Task: estimate the r²SCAN result for SrPdZnAl₂ [I4mm].
Answer: lowest optical phonon at the zone centre (negative if imaginary) 104.0 cm⁻¹

Q: What does GGA-PBEsol give for BaNbNiAs2 [I-4m2]?
A: The lowest optical phonon at the zone centre (negative if imaginary) is 79.46 cm⁻¹, the resistivity from phonons at 300 K (in the basal plane) is 93.61 μΩ cm, the resistivity from phonons at 300 K (along c) is 147.9 μΩ cm, the electron-phonon coupling constant λ is 0.487 and the electrons' mean free path at 300 K is 2.217 nm.